Q: What does r2SCANh give for V2F9 (P1)?
A: The E_form is -3.02 eV atom⁻¹.

Q: What does r2SCAN+U give for Ba2CeBiO6 (C2/m)?
A: The E_form is -2.75 eV atom⁻¹.